* short-circuited TiN(111)/Hf₀.₅Zr₀.₅O₂(001)/TiN(111) capacitor with a polar Pca2_1 film and N-terminated electrodes, 8 cation planes thick, ordered alloy, rock-salt TiN strained to fit the film, abrupt single-domain model, polarization counted from cubic fluorite, with 1/2 O added for each outermost cation at its top interface, polarized away from the top interface, at the interface that the polarization points toward: r2SCAN+rVV10 (remark: not checked against measurements; an electrode reconstructed; the film reconstructed here) surface density of contacts between the film's Hf and the electrode's Ti 11.4 per nm², minimum d(Hf–Ti) across the interface (film Hf, electrode Ti) 3.26 Å, average Hf(film)–Ti(electrode) contact distance 3.56 Å